Simulation summary

When BaCr₂S₄ (#59) (at 300 K) is calculated with DFT-r2SCAN, the median group velocity vg of the heat carriers in the most thermally resistive direction is 2.1 km/s and the median lifetime of the phonons responsible for heat conduction along the hardest heat-flow direction is 20 ps. We ran r2SCAN+rVV10 on MnRuSe₂ (#115) (at 300 K) and found that its median group velocity vg of the heat carriers in the most thermally resistive direction is 1.1 km/s and its median lifetime of the phonons responsible for heat conduction along the hardest heat-flow direction is 68 ps.